{"compound": "amorphous InGaZnO4 (cooled at 3 K/ps)", "system": "Ga atom (bonded to 5 O; 2.29 Å from the defect) at an O vacancy holding one H (charge +1; as H on metal; the missing O was bonded to 2 Ga and 2 Zn; nearest metals Zn at 1.6 Å, Zn at 2.2 Å, Ga at 2.3 Å, Ga at 2.6 Å and Ga at 3.5 Å)", "method": "r²SCAN", "remark": "not checked against measurements; a learned potential made the glass; without the cell's charged background, about 0.2 eV higher per unit of positive charge; with the core hole its sign may differ", "initial-state contribution to the Ga 1s binding energy shift from the average over Ga atoms in the defect-free film [eV]": -0.01, "change in the atom's initial-state Ga 1s binding energy on introducing the defect [eV]": 0.06}
{"compound": "Ru", "space_group": "P63/mmc", "system": "randomly placed interstitial H atoms, 12.0 per 100 lattice sites", "method": "LDA on PBEsol geometries", "density of states at the Fermi level [states/(eV atom)]": 0.75}
{"compound": "amorphous SiO2 with 4.1 OH per nm²", "system": "reaction [C4H7O2]* + MoCl5 → Cl* + [C4H7O2]MoCl4 at a full inhibitor layer of butanoic acid (bound by nPrCOOH + OH* → C4H7O2* + H2O; 3.4 per nm²), 1.45 nm² cell, gas at 10 Pa", "method": "transition-state theory on HSE06-D3(BJ)//r2SCAN+rVV10", "remark": "not checked against measurements; an unconfirmed saddle; one patch of a glass that a learned potential made; the separated products may be too high; the slab has a lower form; with estimated vibrations", "log10 of the site-normalised net rate (s⁻¹) at 250 °C, parallel reactions not considered": -8.4, "log10 of the site-normalised net rate (s⁻¹) at 400 °C, parallel reactions not considered": -6.6, "log10 of the site-normalised net rate (s⁻¹) at 550 °C, parallel reactions not considered": -5.5}
{"compound": "H-passivated GaN(0001), except at the reaction site", "system": "reaction C2H5* → H* + C2H4(g) (β-hydride elimination; the group's β H atom goes to a surface Ga atom that is two bonds from its site) at two neighbouring top atoms (Ga-C2H5 and Ga-H), 75% H coverage of the top-layer atoms, lateral cell area 1.05 nm²", "method": "transition-state theory on ωB97M-V//r2SCAN+rVV10", "remark": "not checked against measurements; the products lie above the transition state", "log10 of the rate constant in s⁻¹ at 700 °C": 7.3, "log10 of the rate constant in s⁻¹ at 900 °C": 8.3, "log10 of the rate constant in s⁻¹ at 1100 °C": 9.0}
{"compound": "amorphous indium gallium zinc oxide with an atomic ratio of In:Ga:Zn = 1:1:4", "system": "O atom (bonded to 1 In, 1 Ga and 2 Zn; 3.38 Å from the defect) at an O vacancy (charge 0; the missing O was bonded to 4 Zn; nearest metals Zn at 1.5 Å, Zn at 1.8 Å, Zn at 1.9 Å, Zn at 2.8 Å and Zn at 3.3 Å)", "method": "r²SCAN", "remark": "not checked against measurements; a learned potential made the glass; with the core hole its sign may differ", "initial-state contribution to the O 1s binding energy shift from the average over O atoms in the defect-free film [eV]": 0.25, "change in the atom's initial-state O 1s binding energy on introducing the defect [eV]": 0.15}
{"compound": "unimolecular decomposition of RhFCl2(g) to RhCl2(g) and F(g)", "method": "ωB97M-V//ωB97X-D3(BJ)", "remark": "not checked against measurements", "D_0 [eV]": 2.73}
{"compound": "antipolar Pbca phase of Hf0.5Zr0.5O2 with 6.25% Sn substitution on the cation sublattice", "system": "cell and ions relaxed to zero stress, single Hf15Zr15Sn2O64 SQS cell", "method": "r2SCAN+rVV10", "O effective coordination number": 3.5, "average bond length of O [Å]": 2.139}
{"compound": "F-passivated Si(111)", "system": "reaction H2(g) + F* → H* + HF(g) (exchange with a surface group; the two bonds swap partners) at a surface Si atom, surface cell area 1.15 nm²", "method": "r2SCAN+rVV10", "zero-point energy correction to the activation energy from the adsorbed state [eV]": 0.04, "ΔE_ZPE of the TS with respect to the separated reactants [eV]": 0.08, "ΔZPE_ads before reaction [eV]": 0.04, "ZPE contribution to the overall reaction energy, with reactants and products both at infinite separation [eV]": 0.12}